Formula	Space group	System	Functional	Remark	Result
GeLi3	Immm	-	DFT (PBEsol)	-	density of states within about 0.4 eV of the Fermi level 0.328 states/eV per atom
Al3ScZr12	P4/mmm	-	r²SCAN+rVV10+SOC	-	density of states within about 0.4 eV of the Fermi level 0.993 states/eV per atom
Al4Ca2CuGa3	C222	Ga-site Ge (5-fold site), 1-in-9 replacement	r²SCAN+SOC	-	density of states within about 0.4 eV of the Fermi level 0.256 states/eV per atom
BaSb2Sn4	R-3m	neutral vacancy on the Sn sublattice (4-fold site), cell size N_atoms = 28	HSE03+SOC	doubtful	density of states within about 0.4 eV of the Fermi level 0.357 states/eV per atom
AgAl3Sc4	Pmmm	neutral Al-on-Sc antisite (next to 4 Ag and 4 Al), cell size N_atoms = 32	r²SCAN+SOC	-	density of states within about 0.4 eV of the Fermi level 0.609 states/eV per atom
CuTiGe	I4/mmm	Bi substituting for Ge, 1 in 18	DFT (r2SCAN)	-	density of states within about 0.4 eV of the Fermi level 0.390 states/eV per atom
Zr2AsN	P4/mmm	-	DFT (PBEsol)	-	density of states within about 0.4 eV of the Fermi level 0.444 states/eV per atom; highest zone-centre vibration of the computed cell 361.8 cm⁻¹
GaSc3Zn2	P-3m1	neutral Zn-on-Ga antisite, cell size N_atoms = 36	hybrid DFT (HSE06)	-	density of states within about 0.4 eV of the Fermi level 0.503 states/eV per atom
S4Se2Sn2Ta	C2/m	-	HISS	-	density of states within about 0.4 eV of the Fermi level 0.160 states/eV per atom
CaPdAu	C2/m	-	HSE12s	-	density of states within about 0.4 eV of the Fermi level 0.288 states/eV per atom
TaMo3S7Te	P3m1	As substituting for S (site 1 of 7), 1 in 28	HSE12s	-	density of states within about 0.4 eV of the Fermi level 0.179 states/eV per atom
AlCNb2 MAX phase	P63/mmc	Al-site Mg, 25% Mg-doped	DFT (r2SCAN)	-	density of states within about 0.4 eV of the Fermi level 0.408 states/eV per atom